{"compound": "rhombohedral CoMn2TiO6", "space_group": "R3", "method": "r2SCAN+U", "band gap pressure coefficient [meV/GPa]": -7.4, "theoretical derivative of the band gap with respect to ln V [eV]": 1.38, "theoretical slope of the minimum direct gap vs. ln(V/V0) [eV]": 1.83, "d ln μ/d ln V of the magnetic moment μ": 0.22, "incompressibility K [GPa]": 185}